Computed values

## monoclinic GeMg₂N₄Si (P2₁)
PBE+D3 results
mean electron mass: 0.30 electron masses